{"compound": "Hf2AlN MAX phase", "system": "B as a dilute alloying solute", "method": "r²SCAN", "ΔH_sol(B on N site) [eV]": -1.27, "E_sol(B_N) at the solubility limit [eV]": 0.12, "volume change per B atom substituting for N [Å^3]": 6.1}
{"compound": "epsilon-TaN", "space_group": "P-62m", "system": "B as a dilute alloying solute", "method": "r²SCAN", "ΔH_sol(B on N site) [eV]": 0.16, "E_sol(B_N) at the solubility limit [eV]": 1.54, "volume change per B atom substituting for N [Å^3]": 3.1}